First-principles data

crystal, space group, method, result
Sc₆Zn₅In, "Immm, orthorhombic", r²SCAN, interband ε2 (3 eV) 12; interband ε2 (5 eV) 7.5
Sr₂Pt₇GaP₃, "I4̄m2, tetragonal", r²SCAN, interband ε2 (3 eV) 11; interband ε2 (5 eV) 6.8
EuZn₅, "P6/mmm, hexagonal", r²SCAN, interband ε2 (0.5 eV) 113; interband ε2 (0.75 eV) 54; interband ε2 (1 eV) 24; interband ε2 (1.25 eV) 15; interband ε2 (1.5 eV) 19; interband ε2 (2 eV) 23
Pt₃Zn₂Al, "Cmmm, orthorhombic", r²SCAN, interband ε2 (3 eV) 12; interband ε2 (5 eV) 6.2
Ba₄RhCuZn₂, "P6̄m2, hexagonal", r²SCAN+rVV10, interband ε2 (3 eV) 5.3; interband ε2 (5 eV) 2.1
Y₃Ru, "Pnma, orthorhombic", r²SCAN, interband ε2 (0.5 eV) 67; interband ε2 (0.75 eV) 46; interband ε2 (1 eV) 35; interband ε2 (1.25 eV) 23; interband ε2 (1.5 eV) 21; interband ε2 (2 eV) 20
FePt₄Au, "P4/mmm, tetragonal", r²SCAN, interband ε2 (0.5 eV) 63; interband ε2 (0.75 eV) 57; interband ε2 (1 eV) 46; interband ε2 (1.25 eV) 38; interband ε2 (1.5 eV) 34; interband ε2 (2 eV) 23
Hf₃Zn₄Al₂, "C2/m, monoclinic", r²SCAN, interband ε2 (0.5 eV) 23; interband ε2 (0.75 eV) 23; interband ε2 (1 eV) 25; interband ε2 (1.25 eV) 25; interband ε2 (1.5 eV) 21; interband ε2 (2 eV) 18
Y₂PdZn, "P4/mmm, tetragonal", r²SCAN, interband ε2 (0.5 eV) 48; interband ε2 (0.75 eV) 30; interband ε2 (1 eV) 24; interband ε2 (1.25 eV) 16; interband ε2 (1.5 eV) 10; interband ε2 (2 eV) 8.8
Y₂Cu₃Ga, "Fmmm, orthorhombic", r²SCAN, interband ε2 (3 eV) 6.1; interband ε2 (5 eV) 6.9
Y₂Au₄Ga₅, "Fmmm, orthorhombic", r²SCAN, interband ε2 (0.5 eV) 44; interband ε2 (0.75 eV) 49; interband ε2 (1 eV) 42; interband ε2 (1.25 eV) 42; interband ε2 (1.5 eV) 39; interband ε2 (2 eV) 28
CaMo₆Te₆, "P6̄, hexagonal", r²SCAN+rVV10, interband ε2 (0.5 eV) 0.13; interband ε2 (0.75 eV) 0.22; interband ε2 (1 eV) 2.8; interband ε2 (1.25 eV) 7.3; interband ε2 (1.5 eV) 8.7; interband ε2 (2 eV) 13
HfMnNiAl₅, "I4mm, tetragonal", r²SCAN, interband ε2 (3 eV) 18; interband ε2 (5 eV) 11
Ca₃Au₂Sb, "P3̄m1, trigonal", r²SCAN, interband ε2 (0.5 eV) 35; interband ε2 (0.75 eV) 21; interband ε2 (1 eV) 28; interband ε2 (1.25 eV) 23; interband ε2 (1.5 eV) 23; interband ε2 (2 eV) 17
BaY₄Zn₅, "P4/mmm, tetragonal", r²SCAN, interband ε2 (3 eV) 12; interband ε2 (5 eV) 4.7
Y₄Mg, "I4/mmm, tetragonal", r²SCAN, interband ε2 (3 eV) 8.9; interband ε2 (5 eV) 3.5
BaZr₂N₃, "Immm, orthorhombic", r²SCAN, interband ε2 (3 eV) 4.3; interband ε2 (5 eV) 7.1
La₃Ag₄Ga₄, "Immm, orthorhombic", r²SCAN, interband ε2 (0.5 eV) 91; interband ε2 (0.75 eV) 44; interband ε2 (1 eV) 29; interband ε2 (1.25 eV) 20; interband ε2 (1.5 eV) 14; interband ε2 (2 eV) 13
Mg₄PdIn₃, "P4/mmm, tetragonal", r²SCAN, interband ε2 (3 eV) 7.5; interband ε2 (5 eV) 2.3
HoPt₂In, "P6₃/mmc, hexagonal", r²SCAN, interband ε2 (3 eV) 9.9; interband ε2 (5 eV) 7.7
TiRh₃Ge₂, "P6₃/mmc, hexagonal", r²SCAN, interband ε2 (3 eV) 22; interband ε2 (5 eV) 8.3
Pd₈Ga₂Bi, "C2/m, monoclinic", r²SCAN, interband ε2 (3 eV) 11; interband ε2 (5 eV) 6.4
LaAlGe, "P6̄m2, hexagonal", r²SCAN, interband ε2 (0.5 eV) 49; interband ε2 (0.75 eV) 55; interband ε2 (1 eV) 38; interband ε2 (1.25 eV) 32; interband ε2 (1.5 eV) 37; interband ε2 (2 eV) 12
Mg₅Ru, "C2/m, monoclinic", r²SCAN, interband ε2 (3 eV) 15; interband ε2 (5 eV) 3.4
ScMg2Pd9, P4/mmm, r²SCAN, interband ε2 (0.5 eV) 56; interband ε2 (0.75 eV) 32; interband ε2 (1 eV) 20; interband ε2 (1.25 eV) 17; interband ε2 (1.5 eV) 17; interband ε2 (2 eV) 22
Ta₄Mo, "I4/mmm, tetragonal", r²SCAN, interband ε2 (0.5 eV) 43; interband ε2 (0.75 eV) 21; interband ε2 (1 eV) 17; interband ε2 (1.25 eV) 11; interband ε2 (1.5 eV) 10; interband ε2 (2 eV) 15
ScHfRhGa, "P4mm, tetragonal", r²SCAN, interband ε2 (3 eV) 13; interband ε2 (5 eV) 12
Li7In2, P-3m1, r²SCAN, interband ε2 (3 eV) 8.9; interband ε2 (5 eV) 2.8
La₆GaSi₂, "Immm, orthorhombic", r²SCAN, interband ε2 (3 eV) 11; interband ε2 (5 eV) 6.6
Zr2N, I41/amd, r²SCAN, interband ε2 (3 eV) 13; interband ε2 (5 eV) 5.4
FeNiRh₂, "I4̄m2, tetragonal", r²SCAN, interband ε2 (3 eV) 18; interband ε2 (5 eV) 6.1
Ca4PdGa3, Pmm2, r²SCAN, interband ε2 (3 eV) 6.5; interband ε2 (5 eV) 4.6